Simulation summary

r2SCAN meta-GGA gives TiZnZr₄ (P4/mmm, No. 123) a logarithmic volume derivative of the magnetic moment of 0.97 and an incompressibility K of 96.7 GPa.